hexagonal Hf2NZn (space group P6_3/mmc) was studied in HSE, where its min. optical phonon freq. at Γ (imag. as negative) equals 47.83 cm-1.
Within GGA-PBEsol, orthorhombic Cd4S3Se (space group Pmm2) (remark: doubtful) is found to have an εs of 10.3.
Within HSE, monoclinic Al3InO6 (space group Cm) is found to have a heat of formation of -2.70 eV/atom.
TiPtAg (space group I4mm) was studied in PBEsol+DMFT, where its largest persistent d-electron local moment in the paramagnet equals 0.132 Bohr magnetons, its max. instantaneous d moment equals 1.586 Bohr magnetons and its quasiparticle mass enhancement equals 1.148.